According to PW6B95-D3(BJ)//ωB97X-D3(BJ), the gas-phase abstraction Mo(PhEt)2 + OH → Mo(cyclo[C(CH2CH2)CHCHCHCHCH])(PhEt) + H2O (PhEt: ethylbenzene) (remark: the same calculation in ωB97M-V missed its lab check on transition metals' reaction enthalpies) has a ΔH_r(T = 298 K) of -67.8 kJ/mol.
According to PBE0-D3(BJ)//ωB97X-D3(BJ), the gas-phase insertion MoHCp(CO)3 + SiF2 → Mo(SiHF2)Cp(CO)3 (remark: the same calculation in ωB97M-V missed its lab check on transition metals' reaction enthalpies) has a ΔH_r(T = 298 K) of -197.8 kJ/mol.
According to ωB97M-V//ωB97X-D3(BJ), the gas-phase reaction Ru(C2H5)Cp(CO)2 + Si(CH3)(OSiH3)3 → Ru(CH3)Cp(CO)2 + Si(OSiH3)3(CH2CH3) (second reactant: a molecular model of a methyl; surface modeled: a low-k organosilicate) (remark: not checked against measurements) has a ΔH_r(T = 298 K) of 6.3 kJ/mol, a reaction free energy ΔG at 100 °C and 1 bar of 2.3 kJ/mol, a reaction free energy ΔG at 200 °C and 1 bar of 1.5 kJ/mol, a reaction free energy ΔG at 300 °C and 1 bar of 0.8 kJ/mol and a reaction free energy ΔG at 400 °C and 1 bar of 0.1 kJ/mol.
At the ωB97M-V//ωB97X-D3(BJ) level, the vapor-phase ligand metathesis of SnH3(CH3) with BH3 giving SnH4 and BH2CH3 (remark: not checked against measurements) shows a ΔH_r(T = 298 K) of -35.1 kJ/mol, a reaction free energy ΔG at 100 °C and 1 bar of -36.8 kJ/mol, a reaction free energy ΔG at 200 °C and 1 bar of -37.2 kJ/mol, a reaction free energy ΔG at 300 °C and 1 bar of -37.5 kJ/mol and a reaction free energy ΔG at 400 °C and 1 bar of -37.9 kJ/mol.
At the PBE0-D3(BJ)//ωB97X-D3(BJ) level, the gas-phase reaction RhCl(CO)2 + CH3CH2OH → Rh(CH3CH2O)(CO)2 + HCl (remark: the same calculation in ωB97M-V missed its lab check on transition metals' reaction enthalpies) shows a ΔH_r(T = 298 K) of 51.9 kJ/mol.
At the PBE0-D3(BJ)//ωB97X-D3(BJ) level, the gas-phase ligand-exchange reaction Ta(CH3O)5 + SiH3N(CH3)2 → Ta(N(CH3)2)(CH3O)4 + SiH3OCH3 (remark: not checked against measurements) shows a ΔH_r(T = 298 K) of 8.0 kJ/mol.
At the r²SCAN-D4//ωB97X-D3(BJ) level, the gas-phase protolysis WHCp2F + HF → WCp2F2 + H2 (remark: the same calculation in ωB97M-V missed its lab check on transition metals' reaction enthalpies) shows a ΔH_r(T = 298 K) of -46.7 kJ/mol.
According to CCSD(T)//ωB97X-D3(BJ), gas-phase Cl2 activation by PtCl2(CO)2 through oxidative addition to yield PtCl4(CO)2 (remark: the same calculation in ωB97M-V missed its lab check on transition metals' reaction enthalpies; the path may end in a higher isomer of the product) has a ΔH_r(T = 298 K) of -27.5 kJ/mol.
At the r²SCAN-D4//ωB97X-D3(BJ) level, the gas-phase oxidative addition Rh(C2H4)2(acac) + H2O → RhH(C2H4)2(acac)(OH) (acac: acetylacetonate) (remark: the same calculation in ωB97M-V missed its lab check on transition metals' reaction enthalpies) shows a ΔH_r(T = 298 K) of 80.8 kJ/mol.
At the PBE0-D3(BJ)//ωB97X-D3(BJ) level, the gas-phase protolysis Pt(CH3)2(cod) + HBr → Pt(CH3)(cod)Br + CH4 (cod: 1,5-cyclooctadiene) (remark: the same calculation in ωB97M-V missed its lab check on transition metals' reaction enthalpies) shows a ΔH_r(T = 298 K) of -144.4 kJ/mol.
At the CCSD(T)//ωB97X-D3(BJ) level, the gas-phase abstraction Nb(CH3)3Cl2 + Cl → Nb(CH2)(CH3)2Cl2 + HCl (remark: the same calculation in ωB97M-V missed its lab check on transition metals' reaction enthalpies; a species has a lower, rearranged form) shows a ΔH_r(T = 298 K) of -21.3 kJ/mol.
According to r²SCAN-D4//ωB97X-D3(BJ), the gas-phase ligand exchange Ga(C2H5)(CH3)2 + Zn(C2H5)2 → Ga(C2H5)2(CH3) + Zn(C2H5)(CH3) (remark: not checked against measurements) has a ΔH_r(T = 298 K) of -5.4 kJ/mol.